First-principles data

When a (11-20) slab of hexagonal MnNiGe (P6<sub>3</sub>/mmc, #194) (8.2 Å thick film) is calculated with DFT (LDA), the electronic density of states near the Fermi level (within about 0.2 eV) is 0.839 states/eV per atom, the spin polarization near the Fermi level is -28.03 % and the largest atomic spin magnetic moment is 2.998 μ_B.
When a substitutional sulfur impurity at the antimony site in chalcopyrite-type zinc tin antimonide (1 of 16 replaced) is calculated with optB88-vdW, the calculated energy gap between occupied and unoccupied states is 0.000 eV.
When Pb substituting for Pt in L12 Fe3Pt (Pm-3m) (25% Pb) is calculated with DFT-PBEsol (remark: doubtful), the volumetric strain based on volume per atom is 2.142 %.
When a neutral indium vacancy (site 1 of 4) in ordered In<sub>0.8</sub>Al<sub>0.2</sub>As (Cm, #8) (30-atom simulation cell) is calculated with SCAN (remark: doubtful: the moment doesn't fit the electron count, so bands are partly filled on this k-mesh), the total spin moment per cell is 1.667 μ_B and the largest atomic spin magnetic moment is 0.200 μ_B.
When a (11-20) slab of MgPb (R-3m, #166) (8.9 Å thick film) is calculated with DFT (LDA), the electronic DOS g(E<sub>F</sub>) is 0.533 states/eV per atom.
We ran hybrid DFT (HSE06) on a sheet of GaScO3 (P3m1) (1 layer) and found that its calculated E<sub>gap</sub> is 2.59 eV.
When Y<sub>3</sub>InP<sub>2</sub>N<sub>2</sub> (P4/mmm, #123) is calculated with DFT (r2SCAN) (remark: doubtful: the cell and its end members may not have kept one structure), the mixing energy relative to Y<sub>3</sub>InN<sub>4</sub> and Y<sub>3</sub>InP<sub>4</sub> in the Pm-3m structure is 330.2 meV/atom.
We ran PBE+D3(BJ) on a sheet of Hg2GeO4 (Fddd) (2 layers) and found that its valence band maximum below the vacuum level is 6.79 eV.
We ran HSEsol on a sheet of CdGeBrCl5 (remark: doubtful: it includes the strain energy of another functional's geometry) and found that its enthalpy of mixing from the two-dimensional end members CdGeBr<sub>6</sub> and CdGeCl<sub>6</sub> of the same structure type is 1.313 meV/atom.
When a substitutional silver impurity at the lithium site in Li<sub>4</sub>SrS<sub>2</sub>Br<sub>2</sub> (P4/mmm, #123) (1 of 16 replaced) is calculated with DFT-PBE, the substitution energy is 1.65 eV.
When B1 lanthanum monotelluride is calculated with PBE+D3(BJ), the electronic density of states near the Fermi level (within about 0.2 eV) is 0.710 states/eV per atom and the average electron speed at the Fermi level is 6.244 10⁵ m/s.
We ran DFT (LDA) on ordered GaP<sub>0.5</sub>As<sub>0.5</sub> (Pm, #6) and found that its lattice parameter a is 6.743 Å, its unit-cell edge length b is 3.892 Å and its lattice parameter c is 9.519 Å.